Computed values

When Cu2Sb-type MnAlGe (P4/nmm, No. 129) is calculated with r2SCAN, the Mn RMS displacement per axis at 298 K is 0.069 Å, the Al RMS displacement per axis at 298 K is 0.081 Å and the Ge RMS displacement per axis at 298 K is 0.072 Å.

We ran r2SCAN+rVV10 and PBEsol+U on RbMnSb (P4/nmm, No. 129) and found that its position of the strongest infrared absorption band is 169 cm-1, its intensity of the strongest IR band is 224 km/mol, its ΣI_IR is 288 km/mol and its highest polar LO phonon frequency is 196 cm-1.

We ran r2SCAN + spin-orbit coupling on hole carriers in wurtzite-stannite Cu2MgSiSe4 and found that its Seebeck coefficient S at T = 600 K and doping concentration 1e+18 cm⁻³ is 634 μV K⁻¹, its Seebeck coefficient S at T = 600 K and doping concentration 1e+19 cm⁻³ is 437 μV K⁻¹, its Seebeck coefficient S at T = 600 K and doping concentration 1e+20 cm⁻³ is 252 μV K⁻¹ and its Seebeck coefficient S at T = 600 K and doping concentration 1e+21 cm⁻³ is 123 μV K⁻¹.

When Y2O2(CN2) (P-3m1, No. 164) is calculated with r2SCAN, the highest polar LO phonon frequency is 2229 cm-1.